| Formula | System | Functional | Remark | Result |
|---|---|---|---|---|
| OH-terminated amorphous SiO2 (4.1 OH nm⁻²) | band of the O-H stretch of hydrogen-bonded OH bonded to Si (the higher in wavenumber of 2 such; 2 modes per cell) at the reacting site after the step O-H* + SiMe3Cl → O-SiMe3* + HCl, computational cell 1.5 nm² in area | r²SCAN+rVV10 | such values missed their lab check in r2SCAN+rVV10; one small patch, and a learned potential made the glass; the product may have lower forms | harmonic wavenumber (intensity-weighted mean) 3595 cm-1; harmonic wavenumber with D in place of H 2619 cm-1 |
| OH-terminated α-Al2O3(0001) with 15.3 bridging OH nm⁻² | band of the O-H stretch of hydrogen-bonded OH bonded to two Al (2 modes per cell) at the reacting site before the step O-H* + HfI4 → O-HfI3* + HI, computational cell 1.4 nm² in area | r²SCAN+rVV10 | such values missed their lab check in r2SCAN+rVV10 | harmonic wavenumber (intensity-weighted mean) 3581 cm-1; harmonic wavenumber with D in place of H 2606 cm-1 |
| otherwise H-covered Si(110) | band of the Si-H stretch of SiH bonded to two Cl and Si (one mode per cell) at the reacting site after the step SiH2Cl2(g) → SiHCl2* + H* (at two bonded surface atoms (bare Si and bare Si)), 1.3 nm² cell | PBEsol | the product may have lower forms | harmonic wavenumber 2165 cm-1 |
| β-trisilicon tetranitride | antisite N on the Si sublattice (NSi), charge +1, Cs symmetry, local vibrational mode: the only one, mostly of atoms other than the defect's N, in a phonon gap | HSE06 at r²SCAN's lattice | its lab check passed, but had no case like this | harmonic wavenumber 843 cm-1 |
| baddeleyite-type hafnium(IV) oxide | H-S pair (H_i–S_O), charge +3, at a 3-fold site of O, C1 symmetry, local vibrational mode: the highest of 2, mainly a stretch of O-H | RPBE at r²SCAN's lattice | - | harmonic wavenumber 3433 cm-1 |